First-principles data

* Lu14Si14O47 [Cm, #8]: r²SCAN energy of formation -3.40 eV/atom
* Be3ReO3N2H [Pm, #6]: r²SCAN+rVV10 volume 7.7 Å³/atom
* PbGe24Si11O72 [P1, #1]: r²SCAN computed band gap 3.20 eV
* NiAu7In [P312]: r²SCAN density 16.75 g/cm³, energy above competing phases 41 meV/atom, cohesive energy 3.47 eV/atom, states at Fermi level 0.32 per eV per atom
* Al2Te3 (dialuminum tritelluride) [I-42d, #122], (103) surface: r²SCAN (remark: may be polar) surface energy 0.18 J/m2
* TbIrSe3 [Cmcm, #63]: r²SCAN+rVV10 volume 20.4 Å³/atom
* rock-salt magnesium monoxide: r²SCAN+rVV10 computed band gap 5.70 eV; vs experimental value: band gap 7.8 eV (rock-salt, approximate)
* Zn7Si3O12Te [P-43n]: r²SCAN net moment 0.00 μB/atom
* ordered Hf0.25Zr0.75MnSi [Pm, #6]: r²SCAN mean energy of a set of vacancies 2.68 eV
* SrIrSb [Pnma, #62]: r²SCAN+rVV10 shear modulus 39 GPa, Young's modulus 104 GPa
* Th4N5 [R-3m, #166]: r²SCAN surface energy of the lowest termination of the easiest face 1.00 J/m², work function of the lowest termination of the easiest face 3.20 eV
* Lu2Cu2O5 [Pna21, #33], (110) surface: r²SCAN+U+rVV10 surface energy 1.45 J/m2
* PbSnO2F4 [P-1]: r²SCAN computed band gap 1.21 eV
* KAgF2 [R-3m]: r²SCAN density 4.64 g/cm³, cohesive energy 3.39 eV/atom
* Mg3CoV4P16O48 [P2]: r²SCAN+U shear modulus 44 GPa, Young's modulus 108 GPa
* LaHoSiO4Te [Pbcm, #57]: r²SCAN volume 15.6 Å³/atom
* Re5Ge3 [I4/mcm, #140]: r²SCAN net moment 0.00 μB/atom
* CuAlSi2P4 [I-4, #82]: HSE06 with spin-orbit coupling where it matters, at 300 K density-of-states mass of the holes in HSE06 0.91 mₑ
* YMnWO6 [Pna21, #33]: r²SCAN (remark: the magnetic order is undecided) net moment 0.44 μB/atom
* Zr5Ge3Te [Cmcm, #63], (001) surface: r²SCAN work function 3.53 eV
* beta-niobium hemicarbide: r²SCAN bulk modulus 250 GPa
* Tl5Ir3O14 [R-3m, #166], (10-14) surface: r²SCAN surface energy 1.20 J/m2
* Cu3Fe2IrO6 [C2/m, #12]: r²SCAN shear modulus 38 GPa, Young's modulus 106 GPa
* ScZrC [P4/nmm, #129]: r²SCAN density 4.81 g/cm³, energy above competing phases 39 meV/atom, cohesive energy 6.43 eV/atom, states at Fermi level 0.41 per eV per atom